transition-state theory on PBE0-D3(BJ) gives the gas-phase reaction MoF5 + NH3 → MoF4(NH2) + HF (remark: not checked against measurements; the reactants first form a complex; the barrier from the reactants' complex may be much higher) a log10 of the reaction frequency per molecule (s⁻¹) in 100 Pa of co-reactant at 200 °C of 2.4, a log10 of the reaction frequency per molecule (s⁻¹) in 100 Pa of co-reactant at 300 °C of 2.3 and a log10 of the reaction frequency per molecule (s⁻¹) in 100 Pa of co-reactant at 400 °C of 2.3.